First-principles data

hexagonal Sc-Tl compound Sc5Tl3 (#193) / DFT-r2SCAN / spin polarization of the current (negative for minority spin) 0.0 % / min. plasma freq. over all directions 1.60 eV / maximum directional plasma frequency ω_p,max 1.61 eV / resistivity–mean free path product 31.6 10⁻¹⁶ Ω m² / product of bulk resistivity and mean free path along the most favourable axis 31.5 10⁻¹⁶ Ω m² / (ρλ)_max (worst axis) 31.7 10⁻¹⁶ Ω m²
LuIn7P8S32 (C2), no spin / r²SCAN+rVV10 / volume 24.1 Å^3/atom
rhombohedral Zn-Ga compound ZnGa (#166) / r²SCAN+rVV10 / density ρ 7.08 g/cm³ / formation energy ΔE_cp relative to the most competing phases 73 meV/atom / cohesive energy 2.28 eV/atom / Fermi-level density of states 0.25 per eV per atom
rock-salt CsH (Fm-3m) / DFT-r2SCAN / density ρ 3.43 g/cm³ / formation energy ΔE_cp relative to the most competing phases -70 meV/atom / cohesive energy 1.77 eV/atom; vs experimental value: density = 3.42 g/cm³ (rock salt, direct determination), cohesive energy = 82.7 kcal/mol (298 K)
hexagonal ScZrS2 (scandium zirconium sulfide) (#194) / DFT-r2SCAN / net spin moment 0.00 μB per atom
cubic Sc-Fe-Pd compound Sc2FePd (#225) / DFT-r2SCAN / net spin moment 0.00 μB per atom
tetragonal Y4Ru3Cl2 (yttrium ruthenium chloride) (#139) / r²SCAN+rVV10 / volume 20.7 Å^3/atom
orthorhombic Cd(NO3)Br (#33) / r²SCAN+rVV10 / calculated band-gap energy 3.60 eV
orthorhombic Sc-Al-Sn compound ScAlSn (#63) / DFT-r2SCAN / calculated band-gap energy 0.00 eV
LuSbTe (P4/nmm) / r²SCAN+rVV10 / E_form -1.13 eV/atom
monoclinic Cu2SiS3 (Cc) / r²SCAN+rVV10 / calculated E_P at the smallest direct gap 1.22 eV
ThPt (Cmcm) / DFT-r2SCAN / electrical resistivity of a square nanowire 8 nm wide at 300 K (r2SCAN) 24.9 μΩ·cm
rhombohedral Ca-Pd-Au compound Ca2Pd3Au (#166) / DFT-r2SCAN / room-temperature resistivity 12.4 μΩ·cm
tetragonal Ti-Co-Ga compound Ti4CoGa5 (#123) / DFT-r2SCAN / net spin moment 0.00 μB per atom
cubic Li-V-Ir-Ga compound LiVIrGa (#216) / r²SCAN+rVV10 / total (electronic + ionic) dielectric constant 49.4
HgFe2S2 (I4/mmm) / DFT-PBEsol / volume 19.0 Å^3/atom
tetragonal PdBi4I2 (palladium bismuth iodide) (#140) / r²SCAN+rVV10 / volume 34.6 Å^3/atom
W2MoSe6 (P-62m) / DFT-r2SCAN / volume 24.0 Å^3/atom
orthorhombic KBCN (#46) / r²SCAN+rVV10 / calculated band-gap energy 0.00 eV
Zr3NbGa2 (P-3m1) / phonons alone in r²SCAN, at 300 K / r2SCAN electron mean free path at 300 K 3.5 nm
orthorhombic Sc3B2N3 (#65) / DFT-r2SCAN / K_0 211 GPa
monoclinic Ni4BeB4 (nickel beryllium boride) (#12) / PBEsol, quasi-harmonic to first order / mean linear thermal expansivity at 300 K calculated with the PBEsol functional 9.2 ppm/°C / mean linear CTE (300–1000 K, PBEsol) 11.2 ppm/°C / PBEsol Grüneisen parameter γ at 300 K 1.75 / PBEsol thermal pressure coefficient at 300 K 6.92 MPa/K
trigonal PdCu2H2 (palladium copper hydride) (#164) / DFT-r2SCAN / volume 9.2 Å^3/atom
tetragonal Sc-Ru-In compound Sc2RuIn (#123) / DFT-r2SCAN / density ρ 6.57 g/cm³ / formation energy ΔE_cp relative to the most competing phases -30 meV/atom / cohesive energy 4.84 eV/atom / Fermi-level density of states 0.31 per eV per atom